Calculated properties

formula & case & functional & remark & result \\
\hline
H$_2$PO$_4$⁻-assisted hydrolysis of the Si–O bond in SiF$_3$-OSiH$_3$ (SiO$_2$ cluster model) in aqueous solution & 3 added explicit waters, c(etchant) = 1 mol/L, along the associative path & PBE0-D3(BJ)/SMD//B3LYP-D4 & this method missed its lab check & complexation free energy at 25 °C (reactant complex minus separated reactants) 23.1 kJ/mol; ΔG$_{TS1}$ relative to the sum of the isolated reactants (Si–O bond making, T = 25 °C) 31.7 kJ/mol; ΔG of the first intermediate (adduct) vs. separated reactants at 25 °C 1.6 kJ/mol; second-intermediate free energy referenced to the free reactants (adduct, 25 °C) -12.3 kJ/mol; relative free energy ΔG of the adduct INT3 at 25 °C with the separated reactants as reference 13.4 kJ/mol; ΔG$_{TS4}$ relative to the sum of the isolated reactants (Si-O scission, T = 25 °C) 32.4 kJ/mol \\
Ge-O bond cleavage in GeH$_3$-OH by HF in aqueous solution & 3 added explicit waters, c(etchant) = 1 mol/L, along the associative path & r2SCAN-D4/SMD//B3LYP-D4 & this method missed its lab check & complexation free energy at 25 °C (reactant complex minus separated reactants) 13.6 kJ/mol; ΔG of the first intermediate (adduct) vs. separated reactants at 25 °C 53.7 kJ/mol; second-intermediate free energy referenced to the free reactants (adduct, 25 °C) 9.0 kJ/mol; ΔG(separated reactants → product complex) at 25 °C 10.0 kJ/mol \\
rupture of the Ge–H bond in GeH(GeH$_3$)$_2$-H (a cluster representing germanium) on reaction with OH⁻ in aqueous medium & extra explicit H2O: 4, etchant: 1 mol/L, pathway: direct, no adduct & r2SCAN-D4/SMD//B3LYP-D4 & this method missed its lab check & complexation free energy at 25 °C (reactant complex minus separated reactants) 28.1 kJ/mol; ΔG(separated reactants → intermediate) at 25 °C, with the bond cleaved and a new substituent on the central atom 105.9 kJ/mol; ΔG(separated reactants → TS2) at 25 °C (H transfer) 105.3 kJ/mol; ΔG(separated reactants → product complex) at 25 °C 14.0 kJ/mol \\
rupture of the Ge–H bond in GeH$_2$(GeH$_3$)-H (a cluster representing germanium) on reaction with OH⁻ in aqueous medium & extra explicit H2O: 3, etchant: 1 mol/L, pathway: direct, no adduct & ωB97M-V/C-PCM//B3LYP-D4 & this method missed its lab check & complexation free energy at 25 °C (reactant complex minus separated reactants) 40.1 kJ/mol; ΔG(separated reactants → intermediate) at 25 °C, with the bond cleaved and a new substituent on the central atom 117.0 kJ/mol; ΔG(separated reactants → TS2) at 25 °C (H transfer) 120.7 kJ/mol; ΔG(separated reactants → product complex) at 25 °C 17.1 kJ/mol \\
the aqueous cleavage of the B-O bond of [BF(OH)2-OH]⁻ by HF & 3 further explicit waters, etchant at 1 mol/L, dissociative path & DLPNO-CCSD(T)/CBS//B3LYP-D4 plus ωB97M-V/SMD solvation & this method missed its lab check & complexation free energy at 25 °C (reactant complex minus separated reactants) 7.8 kJ/mol; Gibbs energy of the first transition state relative to the separated reactants (B-O breaks, 25 °C) 31.3 kJ/mol; intermediate-state free energy ΔG measured from the separate reactants at 25 °C (bond ruptured, nothing bound in its place) -8.4 kJ/mol; free energy of the second transition state (formation of the B–F bond) relative to the isolated reactants at 25 °C 28.0 kJ/mol; ΔG(separated reactants → product complex) at 25 °C -20.0 kJ/mol \\
the aqueous cleavage of the Si-F bond of SiH(SiH3)2-F (a cluster model of silicon after a halogen's etch) by OH⁻ & 3 further explicit waters, etchant at 1 mol/L, associative path & ωB97M-V/C-PCM//B3LYP-D4 & this method missed its lab check & complexation free energy at 25 °C (reactant complex minus separated reactants) 35.8 kJ/mol; ΔG(separated reactants → intermediate adduct) at 25 °C -24.4 kJ/mol; Gibbs energy at 25 °C of the second transition state, where the silicon–fluorine bond breaks, referenced to infinitely separated reactants -15.2 kJ/mol; ΔG(separated reactants → product complex) at 25 °C -30.3 kJ/mol \\
the aqueous cleavage of the Si-H bond of Si(GeH3)3-H (a cluster model of SiGe) by water & 3 further explicit waters, in pure water, associative path & r2SCAN-D4/SMD//B3LYP-D4 & this method missed its lab check & complexation free energy at 25 °C (reactant complex minus separated reactants) 21.7 kJ/mol; ΔG(separated reactants → intermediate adduct) at 25 °C 105.0 kJ/mol; free-energy change at 25 °C on going from the separated reactants to the second transition state (in which Si–H breaks and 2 H transfers occur) 119.6 kJ/mol; ΔG(separated reactants → product complex) at 25 °C -28.4 kJ/mol \\
Si–N bond rupture upon HF attack on the silicon nitride model compound Si(OH)F$_2$-NHSiH$_3$ in aqueous media & 3 added explicit waters, c(etchant) = 1 mol/L, along the associative path & ωB97M-V/C-PCM//B3LYP-D4 & this method missed its lab check & complexation free energy at 25 °C (reactant complex minus separated reactants) 23.7 kJ/mol; ΔG‡(TS1) relative to separated reactants (Si–F formation + 2 H transfers, 25 °C) 41.5 kJ/mol; ΔG of the first intermediate (adduct) vs. separated reactants at 25 °C 19.0 kJ/mol; ΔG(separated reactants → TS2) at 25 °C (H transfer) 22.3 kJ/mol; second-intermediate free energy referenced to the free reactants (adduct, 25 °C) -16.3 kJ/mol; ΔG(separated reactants → product complex) at 25 °C -43.2 kJ/mol \\
oxidation of the Ge–Si bond in the SiGe cluster model GeH$_2$(SiH$_3$)-SiH$_3$ by HO$_2$⁻ in water & stepwise oxidative pathway, 1 M etchant, 6 added explicit waters & LC-ωPBE-D3(BJ)/SMD//B3LYP-D4 & this method missed its lab check & complexation free energy at 25 °C (reactant complex minus separated reactants) 15.6 kJ/mol; ΔG$_{TS1}$ relative to the sum of the isolated reactants (Si–O bond making, T = 25 °C) 38.4 kJ/mol; Gibbs energy of the uncleaved intermediate referenced to infinitely separated reactants at 25 °C 31.5 kJ/mol; Gibbs energy of the second transition state relative to the separated reactants (Ge-O forms, Ge-Si breaks, O-O breaks and H transfer, 25 °C) 81.1 kJ/mol; ΔG(separated reactants → product complex) at 25 °C -404.6 kJ/mol \\
water attack on cluster-modeled GaP (GaCl$_2$(H$_2$O)-PH$_2$) with Ga-P bond rupture in aqueous solution & microsolvated by 3 additional waters, hydrolysis in pure water & LC-ωPBE-D3(BJ)/SMD//B3LYP-D4 & this method missed its lab check; includes the metal's uptake of water; the metal may hold too few waters & complexation free energy at 25 °C (reactant complex minus separated reactants) -7.5 kJ/mol; Gibbs free energy of the first transition state (H transfer) relative to the separated reactants at 25 °C 40.8 kJ/mol; Gibbs free energy of the intermediate (bond intact, no new ligand other than water on the metal) relative to the separated reactants at 25 °C 9.0 kJ/mol; ΔG(separated reactants → product complex) at 25 °C -13.2 kJ/mol \\
the aqueous cleavage of the Ge-H bond of GeH(SiH3)F-H (a cluster model of SiGe) by HF & 3 further explicit waters, etchant at 1 mol/L, associative path & ωB97M-V/C-PCM//B3LYP-D4 & this method missed its lab check & complexation free energy at 25 °C (reactant complex minus separated reactants) 24.1 kJ/mol; ΔG(separated reactants → intermediate adduct) at 25 °C 53.0 kJ/mol; free-energy change at 25 °C on going from the separated reactants to the second transition state (in which Ge–H breaks and 2 H transfers occur) 131.6 kJ/mol; ΔG(separated reactants → product complex) at 25 °C -7.5 kJ/mol \\
the aqueous cleavage of the Ge-Ge bond of Ge(GeH3)3-GeH3 (a cluster model of germanium) by water & 3 further explicit waters, in pure water, direct path with no adduct & LC-ωPBE-D3(BJ)/SMD//B3LYP-D4 & this method missed its lab check & complexation free energy at 25 °C (reactant complex minus separated reactants) 18.2 kJ/mol; Gibbs energy of the first intermediate relative to the separated reactants (with the bond broken and a new group on the center, 25 °C) 179.3 kJ/mol; relative Gibbs energy ΔG of INT2 (bond cleaved, incoming group bound to the central atom, 25 °C, separated reactants as zero) 174.9 kJ/mol; ΔG(separated reactants → product complex) at 25 °C 48.2 kJ/mol \\